compound; symmetry; case; theory; remark; E_f [eV atom⁻¹]; experiment
Mn5Ga2Al; I4/mmm; -; r2SCAN; "not the ground state; doubtful: it relaxed to a cell whose proportions differ from the given one's by over 8%"; -0.18; -
Cu₂Co; No. 164; -; mBEEF; -; 0.06; -
Al₆Cu₃Pt; No. 156; -; PBEsol; -; -0.39; -
pyrite-type PbO₂; No. 205; -; LDA; -; -1.18; PbO2 (β, P42/mnm): formation enthalpy = -66.12 kcal/mol (298 K)
Al₃CuNiPdZr₃; No. 174; -; r2SCAN; -; -0.66; -
SiSb₄Se₇; No. 164; -; r2SCAN; doubtful: it includes the strain energy of another functional's geometry; -0.19; -
Ti₃SnPb₂O₉; No. 65; -; PBEsol; -; -2.37; -
GaInAg₂Y₄; No. 166; -; PET-OMat-S (machine-learned potential); -; -0.47; -
AgAuSc; No. 107; -; TM; -; -0.54; -
Cu₃Li₃P₂S₈; No. 1; -; PET-OMat-S (machine-learned potential); -; -0.63; -
SnAl₂S; No. 122; -; LAK; -; -0.30; -
Ga₂Te₂ClBr; No. 2; P-1 order with 50% unlike pairs; GAM; doubtful: it includes the strain energy of another functional's geometry; -0.65; -
ZrTiN2; Cm; -; mBEEF; doubtful: it includes the strain energy of another functional's geometry; -1.79; -
CrCdTlF₆; No. 149; -; vdW-DF2; doubtful: it includes the strain energy of another functional's geometry; -2.66; -
SbPS; No. 129; -; r2SCAN; doubtful: it includes the strain energy of another functional's geometry; 0.19; -
Pd₅Lu₂B₄; No. 69; -; r²SCAN+SOC; -; -0.38; -
Sn₂Cd₃Se₂Te₃; No. 12; -; PBEsol; -; -0.34; -
Cd3S2Se; P63mc; -; HSE06; doubtful: it includes the strain energy of another functional's geometry; -0.74; -
GaNiRuLi; No. 216; -; HSE06; -; -0.22; -
Ba₃As₂Sb; No. 189; -; PBEsol+D3; doubtful: it includes the strain energy of another functional's geometry; -1.00; -
Fe5PtCoNi3; P4mm; -; PBEsol; -; -0.03; -
BiPd₁₂Mn₂Sb; No. 139; spins ferromagnetic; r2SCAN; -; -0.35; -
Cu₃YB₂; No. 191; -; r2SCAN; -; 0.02; -
AgInSe₂; No. 113; -; LDA; doubtful: it includes the strain energy of another functional's geometry; -0.26; AgInSe2 (I-42d): formation enthalpy = -0.6265 eV/atom
SnCd₂SiAs₂Sb₂; No. 1; -; PBEsol; -; -0.01; -
IrY₄Se₃; No. 65; -; AM05; doubtful: it includes the strain energy of another functional's geometry; -1.51; -
ZnHg₂Te₃; No. 71; -; HSE06; doubtful: it includes the strain energy of another functional's geometry; -0.12; -
BaReF6; R-3; -; HSE06; doubtful: it includes the strain energy of another functional's geometry; -2.97; -
CrS; No. 194; -; vdW-DF-cx; not the ground state; -0.64; CrS (monoclinic, C2/c): formation enthalpy = -155.65 kJ/mol (298 K)
BiAg₂Pd₅; No. 139; -; PBEsol; -; -0.16; -
CuKCs₄O₂Se; No. 123; -; SevenNet-l3i5 (machine-learned potential); -; -1.04; -
AuV; No. 11; -; HSE06; doubtful: it includes the strain energy of another functional's geometry; 0.00; -